Simulation summary

Compound	Space group	System	Method	net magnetic moment μ [μB/atom]	expt.
sodium iron tin oxide NaFeSn2O6	C2/c, no. 15	ferromagnetically ordered	HSE	0.50	-
cobalt tantalum oxide Co4Ta2O9	P-3c1, no. 165	-	r²SCAN	0.80	-
YHfFe4 intermetallic	F-43m, no. 216	-	r²SCAN	1.14	-
ζ-dimanganese nitride	-	-1.2% axial strain in the [001] direction	PW91	1.25	-
nickel manganese selenide Ni6MnSe8	Fm-3m, no. 225	-	LDA	0.15	-
MnAs	F-43m	-	GGA-PBE	1.68	MnAs (phase not stated): saturation moment per atom 1.7 μB (saturation moment at 0 K)
sodium magnesium chromium fluoride NaMgCrF6	P321, no. 150	-	r²SCAN	0.33	-
KCrMnO4	Pnma	-	PBE+U	0.86	-
Fe2Rh3In intermetallic	P-3m1, no. 164	+0.5% biaxial strain parallel to (11-20)	GGA-PBEsol	1.40	-
VBaO2S	Pmm2, no. 25	+1.5% axial strain in the [010] direction	rev-vdW-DF2	0.17	-
Rb3Fe2F7	I4/mmm	-	r²SCAN	0.00	-
Nb8MnOs6 intermetallic	Cmm2, no. 35	-	GGA-PBE	0.00	-
CoLiGe2O6	C2/c, no. 15	-	PBE+U	0.00	-
K2OsCl3Br3	Fmm2	-	GGA-PBE	0.22	-
cobalt bismuth sulfide Co3Bi2S2	C2/m, no. 12	-	WC	0.13	-
calcium nickel vanadium oxide CaNiV2O7	Pmmn, no. 59	-	r²SCAN	0.18	-